Simulation summary

| Formula | Case | Functional | Remark | Trap energy E_T − E_V for the +1/0 transition, referenced to the Si valence band [eV] |
|---|---|---|---|---|
| N on Si's site near the interface of SiO2 on Si(001) (model 2) | 0.8 Å into the amorphous SiO2 from interface 1 | DFT-r2SCAN | one site in one model; one charge is only metastable; includes a wider rearrangement of the stack; its rebonding leaves an atom further out short of a bond; its depth differs with its charge; the same calculation in HSE06 missed its lab check | 1.35 |